hydroxyl-terminated β-Ga$_{2}$O$_{3}$(010), 5.8 terminal OH and 5.8 bridging OH per nm², reaction OH* + phenol → OPh* + H2O (surface group's replacement), in-plane supercell area 1.37 nm² by HSE06-D3(BJ)//r²SCAN+rVV10 (remark: not checked against measurements; the barrier may be largely the molecule's release from another site) -> activation barrier (from the adsorbed state) 0.59 eV, transition-state energy (relative to the separated reactants) -0.45 eV, reverse barrier (from the adsorbed products) 0.20 eV, overall barrier (largest rise from any state to a later one, desorption included) 0.77 eV
bare GaAs(110) surface, C atom (bonded to H and 2 C; one of 2 alike) of intact adsorbed MgCp2, coverage = 0.74/nm2 by r²SCAN on r²SCAN+rVV10 geometries (remark: partly dissociated, with a bond stretched by over 18%) -> Bader charge of C (ground state) -0.13 e, Bader charge of C (with the core hole, counting its charge) -1.22 e, adsorbate's gain of Bader electrons with the core hole (which overstates the charge transfer) 0.25, range of the initial-state C 1s shifts over the like atoms (highest less lowest) 0.18 eV
In-Ga-Zn oxide (amorphous, 10:1:1 metal atomic ratio), O atom (bonded to 4 In; 3.49 Å from the defect) at interstitial H (charge -1; as H on metal; nearest metals In at 1.8 Å, Ga at 2.3 Å, In at 2.9 Å, In at 2.9 Å and In at 3.7 Å) by HSE06 on r²SCAN geometries (remark: such values missed their lab check; a learned potential made the glass; usually not the lowest form at this charge) -> quadrupole coupling C_Q of ¹⁷O 2.88 MHz
a-InGaZnO$_{4}$ surface at a coverage of 6.9 OH/nm², band of the Al-Cl stretch of Cl bonded to Al (mixed with the Zn-O stretch of O bonded to Al and two Zn; one mode per cell) at the reacting site after the step O-H* + O-AlCl2* → (O)2AlCl* + HCl (earlier: AlCl3 monomer binds at O-H and loses Cl as HCl), 1.2 nm² per periodic cell by DFT (PBEsol) (remark: such values missed their lab check in r2SCAN+rVV10; one small patch, and a learned potential made the glass; other bonds also changed, which the equation doesn't show; the product may have lower forms; less sure, as it couples to atoms that were held) -> harmonic wavenumber 428 cm-1
In-Ga-Zn oxide (amorphous, 3:1:1 metal atomic ratio), O atom (bonded to 2 In and 1 Ga; 2.94 Å from the defect) at an O vacancy holding one H (charge -1; as H on metal; the missing O was bonded to 3 In and 1 Ga; nearest metals Ga at 1.6 Å, In at 1.8 Å, In at 2.3 Å, In at 2.7 Å and In at 3.4 Å) by LAK on r²SCAN geometries (remark: such values missed their lab check; a learned potential made the glass; metals trap two of the electrons, and in HSE06 such forms are almost never as stable as charge +1) -> quadrupole coupling C_Q of ¹⁷O 5.17 MHz
rearranged form of bare monoclinic HfO2(001), then modified (O replaced by 2 Cl: 5.7 per nm²), recoil ejection of HfCl4 from the surface, kick along the outward normal to the group HfCl4 as a whole with ligands that it shared with its neighbours, which has 2 Hf-O and 3 Cl-Hf bonds to the surface and whose Hf lies 2.26 Å below the highest atom, 1.06 nm² cell at 0 K, one trajectory after a recoil of 6.713 eV by r²SCAN molecular dynamics (remark: may be off, as the trajectory didn't conserve energy well) -> kinetic energy of the HfCl4 along the normal (at 806.02 fs) 0.50 eV, kinetic energy of the HfCl4 along the normal (at 893.02 fs) 0.56 eV, kinetic energy of the HfCl4 along the normal (at 980.01 fs) 0.58 eV, kinetic energy of the HfCl4 along the normal (at 1064.01 fs) 0.57 eV
reaction WH2Cp2* + H* → WH2(Cp)* + CpH* on W(110) by harmonic transition-state theory on RPBE//rev-vdW-DF2 (remark: an adsorbate's ring lies on the surface, and has nearly left its metal; the saddle is only one stage's, and another may be higher; the barrier may be far too high, as the path may not begin at the reactant's lowest pose; DFT didn't follow the whole path) -> log10 of the forward rate constant in s⁻¹ (200 °C, per site at unit coverages) -1.1, log10 of the forward rate constant in s⁻¹ (300 °C, per site at unit coverages) 1.4, log10 of the forward rate constant in s⁻¹ (400 °C, per site at unit coverages) 3.1
In-Ga-Zn oxide (amorphous, 2:3:1 metal atomic ratio), In atom (bonded to 5 O; 2.88 Å from the defect) at interstitial H (charge +1; as a hydroxyl; nearest metals Ga at 2.6 Å, Zn at 2.6 Å, In at 2.7 Å, In at 2.7 Å and In at 2.7 Å) by r2SCAN meta-GGA (remark: such values missed their lab check, which had only other elements; a learned potential made the glass; the structure isn't a minimum in HSE06; includes a lasting rearrangement of the glass) -> quadrupole coupling C_Q of ¹¹⁵In 186 MHz, field-gradient asymmetry η 0.69
BN (F-43m), Be on B's site next to Mg on B's site, charge -1, spin 1/2, about Cs symmetry, nucleus: N with 3 B at 1.50 to 1.52 Å and 1 Mg at 1.85 Å, 2.96 Å from the atom with the most spin by HSE06 hybrid DFT -> net p spin on the atom (in its PAW sphere) 0.025 electrons
non-crystalline Ga-Zn oxide of metal composition Ga:Zn = 1:5, Zn atom (bonded to 5 O at 1.99 to 2.23 Å), sample 6, generated by quenching, no defect introduced by r²SCAN with semicore states (remark: such values missed their lab check; a learned potential made the glass) -> quadrupole coupling C_Q of ⁶⁷Zn -11.8 MHz
4H-SiC, Sc-Cl pair (Sc$_\text{Si}$–Cl$_\text{C}$), polytype 4H, total charge Q = 0, local symmetry Cs by r2SCAN meta-GGA -> mean distance from Cl to 2 Si neighbours (for the defect's Cl, 96-site cell, one k-point) 2.249 Å, net spin moment 0 μB
Si, Na-Zn pair (Na$_\text{i}$–Zn$_\text{Si}$), charge 0, spin 1/2, about Cs symmetry, nucleus: Zn with 4 Si at 2.29 to 2.71 Å and 1 Na at 2.50 Å, part of the defect, 2.71 Å from the atom with the most spin by DD-PBE0 on HSE06 geometries (remark: probably depends on the cell's size; the isotropic part lacks core polarization) -> isotropic ⁶⁷Zn hyperfine coupling a -1.61 MHz, axial ⁶⁷Zn hyperfine coupling b (A∥ = a + 2b) 5.95 MHz